{"formula": "monoclinic NiGe (nickel germanide)", "sg": "C2/m", "case": "+0.5% biaxial strain in the (001) plane", "xc": "DFT (r2SCAN)", "longest Ge bond length in the first coordination shell [Å]": 2.501, "(001) out-of-plane strain [%]": -0.413}